Simulation summary

Within RPBE, atomic Cl adsorbed on bare TiN(111), ending in Ti (coverage of 1.08 nm⁻²) (remark: the slab's magnetism is unchecked) is found to have a shortest Cl(adsorbate)-Ti(surface) bond length of 2.54 Å.